the gas-phase reaction Al(CH3CH(CH2)CH3)2(EtCp) → Al(cyclo[C(CH2)CHCHCHCH])(CH3CH(CH2)CH3)2 + CH3
functional: r2SCAN-D4//PBE0-D3(BJ)
remark: not checked against measurements
reaction enthalpy Δ_rH at T = 298 K: 278.6 kJ mol⁻¹

gas-phase reaction RhF3 + NH3 → RhF2(NH2) + HF
functional: r2SCAN-D4//PBE0-D3(BJ)
remark: not checked against measurements; a ground state's spin is unsure
reaction enthalpy ΔH_r at T = 298 K: -42.2 kJ mol⁻¹